DFT results

## PtTe₂ (C2/m), gallium substituting for platinum, 1 in 12
r2SCAN+D3(BJ) results
DOS near EF (about ±0.4 eV): 0.238 states/eV per atom

## Sc₃Ge₂ (R3̄)
r2SCAN+SOC results
DOS near EF (about ±0.4 eV): 0.642 states/eV per atom

## MnAuCuAl (F4̄3m)
PBEsol results
remark: doubtful
DOS near EF (about ±0.4 eV): 0.343 states/eV per atom
spin polarisation near the Fermi level: -19.16 %

## LuMn₄Al₈ (C2/m)
HSE06 results
DOS near EF (about ±0.4 eV): 0.309 states/eV per atom

## Zr3Au3Cu2 (P-62m), Nb substituting for Zr, 1 in 9
r2SCAN results
DOS near EF (about ±0.4 eV): 0.804 states/eV per atom

## HfZrSn (Pnma), neutral hafnium on the tin site, 24-atom cell
PBEsol results
DOS near EF (about ±0.4 eV): 0.833 states/eV per atom

## HfCo2Ga (P63/mmc)
LDA results
DOS near EF (about ±0.4 eV): 1.196 states/eV per atom

## Pt₂B (P6₃/mmc), iridium substituting for platinum, 1 in 16
HISS results
DOS near EF (about ±0.4 eV): 0.356 states/eV per atom

## Ti4GaSiC2 (P-6m2), neutral Ti-on-Ga antisite, 32-atom cell
PBEsol results
DOS near EF (about ±0.4 eV): 0.487 states/eV per atom

## Hf₆PdAs₂ (P31m), neutral native hafnium interstitial, 27-atom cell
r2SCAN+rVV10 results
DOS near EF (about ±0.4 eV): 0.620 states/eV per atom

## Fe₃PtPd₃Ni₅ (Pm)
r2SCAN+rVV10 results
DOS near EF (about ±0.4 eV): 0.634 states/eV per atom
spin polarisation near the Fermi level: -55.05 %
largest atomic spin magnetic moment: 3.425 Bohr magnetons

## La2Pt3Sn (P63/mmc), neutral Pt-on-Sn antisite, 36-atom cell
TM results
DOS near EF (about ±0.4 eV): 0.718 states/eV per atom

## BaLaAl₂Ge₂ (P3̄m1)
vdW-DF3-opt1 results
DOS near EF (about ±0.4 eV): 0.460 states/eV per atom

## MgRh₂Pt (P4/mmm)
HSE12s results
DOS near EF (about ±0.4 eV): 0.471 states/eV per atom

## Ba₃SrPt₃ (R3̄)
r2SCAN results
DOS near EF (about ±0.4 eV): 0.490 states/eV per atom

## TaSn3S4Se4 (P2/m), As substituting for S (next to 2 Sn and 1 Ta), 1 in 8
r2SCAN+SOC results
DOS near EF (about ±0.4 eV): 0.135 states/eV per atom

## AlB2-type CrB₂, rhenium substituting for chromium, 1 in 8
optB86b-vdW results
DOS near EF (about ±0.4 eV): 0.647 states/eV per atom
spin polarisation near the Fermi level: 40.10 %
net spin magnetisation per cell: 9.486 Bohr magnetons
largest atomic spin magnetic moment: 1.544 Bohr magnetons

## RhNi₃Al₄ (P4/mmm)
r2SCAN results
DOS near EF (about ±0.4 eV): 0.403 states/eV per atom

## BaAgIn6 (P4/mmm), neutral Ba-on-In antisite (next to 2 Ag and 3 In), 32-atom cell
HSE06 results
DOS near EF (about ±0.4 eV): 0.304 states/eV per atom

## PdNb2S6 (C2/m), Ti substituting for Nb, 1 in 6
r2SCAN+D3(BJ) results
DOS near EF (about ±0.4 eV): 0.177 states/eV per atom

## MoPt₂SiGe₂ (Pmc2₁), neutral germanium vacancy (next to 2 Ge, 1 Mo and 5 Pt), 24-atom cell
HSE06 results
DOS near EF (about ±0.4 eV): 0.225 states/eV per atom

## Ba₄SrIn₆ (P6̄m2), aluminum substituting for indium (10-fold site), 1 in 18
PBEsol results
DOS near EF (about ±0.4 eV): 0.699 states/eV per atom

## Y₂MnPt₃Si₄ (P4̄m2), neutral platinum vacancy (4-fold site), 30-atom cell
mBEEF results
DOS near EF (about ±0.4 eV): 0.395 states/eV per atom
spin polarisation near the Fermi level: -0.67 %
net spin magnetisation per cell: 10.27 Bohr magnetons
largest atomic spin magnetic moment: 3.514 Bohr magnetons

## Zr₂S₃ (C2/m)
AM05 results
DOS near EF (about ±0.4 eV): 0.422 states/eV per atom